Co4V4SiGe3 (P-43m) (at 8 GPa) was studied in DFT (PBEsol) (remark: without LO-TO splitting), where its ω_max(Γ) equals 409 cm-1.